Computed values

Within DFT (r2SCAN), AgBa6PdRh2 (space group R3, rhombohedral) is found to have a field gradient Vzz (Pd) of -3.38 ×10²¹ V/m², a field gradient's asymmetry (Pd) of 0.00, a quadrupole coupling size (Pd) of 54.0 MHz, a highest NQR line (Pd) of 16.2 MHz, a field gradient Vzz (Ag) of -4.75 ×10²¹ V/m² and a field gradient's asymmetry (Ag) of 0.00. Co3La (space group R-3m, rhombohedral) was studied in DFT (r2SCAN), where its field gradient Vzz (La) equals -15.7 ×10²¹ V/m², its field gradient's asymmetry (La) equals 0.00, its quadrupole coupling size (La) equals 78.2 MHz and its highest NQR line (La) equals 16.8 MHz. BaSe3Y2 (space group P-3m1, trigonal) was studied in r2SCAN+rVV10, where its field gradient Vzz (Ba) equals -7.72 ×10²¹ V/m², its field gradient's asymmetry (Ba) equals 0.00, its quadrupole coupling size (Ba) equals 44.1 MHz, its highest NQR line (Ba) equals 22.0 MHz, its field gradient Vzz (Y) equals 0.47 ×10²¹ V/m² and its field gradient's asymmetry (Y) equals 0.00. Within DFT (r2SCAN), Ga4Y2Zr3 (space group P2_1/c, monoclinic) is found to have a field gradient Vzz (Y) of 3.37 ×10²¹ V/m² and a field gradient's asymmetry (Y) of 0.36. Within r2SCAN+rVV10, Bi2La6NO (space group Fm-3m, cubic) is found to have a field gradient Vzz (La) of -23.1 ×10²¹ V/m², a field gradient's asymmetry (La) of 0.00, a quadrupole coupling size (La) of 115 MHz, a highest NQR line (La) of 24.6 MHz, a field gradient Vzz (Bi) of 0.00 ×10²¹ V/m² and a field gradient Vzz (O) of 0.00 ×10²¹ V/m². C2H4O (space group P21/c) was studied in r2SCAN+rVV10, where its field gradient Vzz (O) equals -21.3 ×10²¹ V/m², its field gradient's asymmetry (O) equals 0.26, its quadrupole coupling size (O) equals 13.2 MHz and its highest NQR line (O) equals 3.91 MHz. Within r2SCAN+rVV10, C5H5BrN2 (space group P2_1/c, monoclinic) is found to have a field gradient Vzz (Br) of 72.3 ×10²¹ V/m², a field gradient's asymmetry (Br) of 0.06, a quadrupole coupling size (Br) of 539 MHz and a highest NQR line (Br) of 270 MHz. AlFe2Mn (space group P4/mmm, tetragonal) was studied in DFT (r2SCAN), where its field gradient Vzz (Fe) equals -3.87 ×10²¹ V/m², its field gradient's asymmetry (Fe) equals 0.53, its field gradient Vzz (Mn) equals -5.96 ×10²¹ V/m², its field gradient's asymmetry (Mn) equals 0.00, its quadrupole coupling size (Mn) equals 47.5 MHz and its highest NQR line (Mn) equals 14.3 MHz. Au6In2Pd (space group C2/m, monoclinic) was studied in DFT (r2SCAN), where its field gradient Vzz (Pd) equals -5.54 ×10²¹ V/m², its field gradient's asymmetry (Pd) equals 0.03, its quadrupole coupling size (Pd) equals 88.4 MHz, its highest NQR line (Pd) equals 26.5 MHz, its field gradient Vzz (In) equals -2.04 ×10²¹ V/m² and its field gradient's asymmetry (In) equals 0.41. CCrFe2Sn (space group C2/m, monoclinic) was studied in DFT (r2SCAN), where its field gradient Vzz (Cr) equals -7.84 ×10²¹ V/m², its field gradient's asymmetry (Cr) equals 0.14, its quadrupole coupling size (Cr) equals 28.4 MHz, its highest NQR line (Cr) equals 14.3 MHz, its field gradient Vzz (Fe) equals -8.27 ×10²¹ V/m² and its field gradient's asymmetry (Fe) equals 0.47. Within DFT (r2SCAN), AgLa3 (space group Imm2, orthorhombic) is found to have a field gradient Vzz (Ag) of 5.71 ×10²¹ V/m² and a field gradient's asymmetry (Ag) of 0.56. AgCa4Pt3 (space group Pmm2, orthorhombic) was studied in DFT (r2SCAN), where its field gradient Vzz (Ag) equals 7.73 ×10²¹ V/m² and its field gradient's asymmetry (Ag) equals 0.56. SrTaSbO6 (space group P-31c) was studied in DFT (r2SCAN), where its field gradient Vzz (O) equals 6.19 ×10²¹ V/m², its field gradient's asymmetry (O) equals 0.29, its quadrupole coupling size (O) equals 3.83 MHz and its highest NQR line (O) equals 1.13 MHz. As4Mg3Rb2Si (space group C222, orthorhombic) was studied in r2SCAN+rVV10, where its field gradient Vzz (As) equals 17.6 ×10²¹ V/m², its field gradient's asymmetry (As) equals 0.39, its quadrupole coupling size (As) equals 132 MHz and its highest NQR line (As) equals 67.6 MHz. Within DFT (r2SCAN), Rb2Tl3NpO6 (space group C2/m) is found to have a field gradient Vzz (Rb) of 5.44 ×10²¹ V/m², a field gradient's asymmetry (Rb) of 0.43, a quadrupole coupling size (Rb) of 17.6 MHz, a highest NQR line (Rb) of 9.05 MHz, a field gradient Vzz (Np) of -35.0 ×10²¹ V/m² and a field gradient's asymmetry (Np) of 0.17. RbSbTl (space group C2/m, monoclinic) was studied in r2SCAN+rVV10, where its field gradient Vzz (Rb) equals 2.14 ×10²¹ V/m², its field gradient's asymmetry (Rb) equals 0.09, its quadrupole coupling size (Rb) equals 6.92 MHz, its highest NQR line (Rb) equals 3.46 MHz, its field gradient Vzz (Tl) equals 7.26 ×10²¹ V/m² and its field gradient's asymmetry (Tl) equals 0.19.